Calculated properties

transition-state theory on PBEsol predicts that a single Ag adatom at an A step (with a square microfacet) of Ru(0001) (remark: the same calculation in r2SCAN+rVV10 missed its lab check on barriers) has an on-terrace surface-diffusion hopping rate per path at 25 °C of 5e+10 s⁻¹. transition-state theory on RPBE with r²SCAN+rVV10's prefactor predicts that a single Zn adatom at a B step (with a triangular microfacet) of Al(111) (remark: the same calculation in r2SCAN+rVV10 missed its lab check on barriers; only a scale, as the barrier is under 3 kT) has an on-terrace surface-diffusion hopping rate per path at 25 °C of 1.1e+11 s⁻¹, an on-terrace surface-diffusion hopping rate per path at 100 °C of 1.9e+11 s⁻¹, an on-terrace surface-diffusion hopping rate per path at 250 °C of 3.7e+11 s⁻¹ and an on-terrace surface-diffusion hopping rate per path at 400 °C of 5.3e+11 s⁻¹. transition-state theory on PBEsol with r²SCAN+rVV10's prefactor predicts that a single Al adatom at an A step (with a square microfacet) of Ag(111) (remark: the same calculation in r2SCAN+rVV10 missed its lab check on barriers; the adatom is metastable, as it's lower once it enters or rearranges the surface; only a scale, as the barrier is under 3 kT) has an on-terrace surface-diffusion hopping rate per path at 25 °C of 2.5e+11 s⁻¹, an on-terrace surface-diffusion hopping rate per path at 100 °C of 4e+11 s⁻¹, an on-terrace surface-diffusion hopping rate per path at 250 °C of 6.9e+11 s⁻¹ and an on-terrace surface-diffusion hopping rate per path at 400 °C of 9.4e+11 s⁻¹. transition-state theory on RPBE with r²SCAN+rVV10's prefactor predicts that Bi/Zn(0001) (single adatom, B step, triangular microfacet) (remark: the same calculation in r2SCAN+rVV10 missed its lab check on barriers; the adatom is metastable, as it's lower once it enters or rearranges the surface; only a scale, as the barrier is under 3 kT) has an on-terrace surface-diffusion hopping rate per path at 25 °C of 1.5e+11 s⁻¹, an on-terrace surface-diffusion hopping rate per path at 100 °C of 2.3e+11 s⁻¹, an on-terrace surface-diffusion hopping rate per path at 250 °C of 3.8e+11 s⁻¹ and an on-terrace surface-diffusion hopping rate per path at 400 °C of 5e+11 s⁻¹. transition-state theory on RPBE with PBEsol's prefactor predicts that a single Hf adatom at an A step (with a square microfacet) of Pt(111) (remark: the same calculation in r2SCAN+rVV10 missed its lab check on barriers; the adatom is metastable, as it's lower once it enters or rearranges the surface) has an on-terrace surface-diffusion hopping rate per path at 25 °C of 1.1e+10 s⁻¹, an on-terrace surface-diffusion hopping rate per path at 100 °C of 3.1e+10 s⁻¹ and an on-terrace surface-diffusion hopping rate per path at 250 °C of 1.1e+11 s⁻¹. transition-state theory on RPBE predicts that a single Pd adatom at an A step (with a square microfacet) of Co(0001) (remark: the same calculation in r2SCAN+rVV10 missed its lab check on barriers; only a scale, as the barrier is under 3 kT) has an on-terrace surface-diffusion hopping rate per path at 250 °C of 1.3e+11 s⁻¹ and an on-terrace surface-diffusion hopping rate per path at 400 °C of 2.3e+11 s⁻¹. transition-state theory on PBEsol predicts that a single Mg adatom at an A step (with a square microfacet) of Ti(0001) (remark: the same calculation in r2SCAN+rVV10 missed its lab check on barriers; only a scale, as the barrier is under 3 kT) has an on-terrace surface-diffusion hopping rate per path at 25 °C of 9.6e+11 s⁻¹, an on-terrace surface-diffusion hopping rate per path at 100 °C of 1.2e+12 s⁻¹, an on-terrace surface-diffusion hopping rate per path at 250 °C of 1.6e+12 s⁻¹ and an on-terrace surface-diffusion hopping rate per path at 400 °C of 1.9e+12 s⁻¹. transition-state theory on RPBE predicts that a single Co adatom at a B step (with a triangular microfacet) of Ni(111) (remark: the same calculation in r2SCAN+rVV10 missed its lab check on barriers; the adatom is metastable, as it's lower once it enters or rearranges the surface) has an on-terrace surface-diffusion hopping rate per path at 25 °C of 4.6e+10 s⁻¹ and an on-terrace surface-diffusion hopping rate per path at 100 °C of 1e+11 s⁻¹. transition-state theory on RPBE with PBEsol's prefactor gives a single Mg adatom at a B step (with a triangular microfacet) of Rh(111) (remark: the same calculation in r2SCAN+rVV10 missed its lab check on barriers) an on-terrace surface-diffusion hopping rate per path at 25 °C of 1.3e+11 s⁻¹. transition-state theory on r²SCAN+rVV10 predicts that Ni/Os(0001) (single adatom, B step, triangular microfacet) (remark: this method missed its lab check on barriers) has an on-terrace surface-diffusion hopping rate per path at 25 °C of 1.5e+06 s⁻¹, an on-terrace surface-diffusion hopping rate per path at 100 °C of 2.9e+07 s⁻¹, an on-terrace surface-diffusion hopping rate per path at 250 °C of 8.3e+08 s⁻¹ and an on-terrace surface-diffusion hopping rate per path at 400 °C of 5.4e+09 s⁻¹. transition-state theory on PBEsol with r²SCAN+rVV10's prefactor gives Cr/Ir(111) (single adatom, B step, triangular microfacet) (remark: the same calculation in r2SCAN+rVV10 missed its lab check on barriers) an on-terrace surface-diffusion hopping rate per path at 25 °C of 2.3e+08 s⁻¹, an on-terrace surface-diffusion hopping rate per path at 100 °C of 1.5e+09 s⁻¹, an on-terrace surface-diffusion hopping rate per path at 250 °C of 1.2e+10 s⁻¹ and an on-terrace surface-diffusion hopping rate per path at 400 °C of 4e+10 s⁻¹. transition-state theory on RPBE with r²SCAN+rVV10's prefactor predicts that a single Ag adatom at an A step (with a square microfacet) of Re(0001) (remark: the same calculation in r2SCAN+rVV10 missed its lab check on barriers; only a scale, as the barrier is under 3 kT) has an on-terrace surface-diffusion hopping rate per path at 100 °C of 9e+10 s⁻¹, an on-terrace surface-diffusion hopping rate per path at 250 °C of 1.9e+11 s⁻¹ and an on-terrace surface-diffusion hopping rate per path at 400 °C of 3e+11 s⁻¹. transition-state theory on RPBE with PBEsol's prefactor predicts that a single Sn adatom at a densely packed step edge of Ta(110) (remark: the same calculation in r2SCAN+rVV10 missed its lab check on barriers) has an on-terrace surface-diffusion hopping rate per path at 25 °C of 3.9e+08 s⁻¹, an on-terrace surface-diffusion hopping rate per path at 100 °C of 2e+09 s⁻¹, an on-terrace surface-diffusion hopping rate per path at 250 °C of 1.3e+10 s⁻¹ and an on-terrace surface-diffusion hopping rate per path at 400 °C of 3.7e+10 s⁻¹.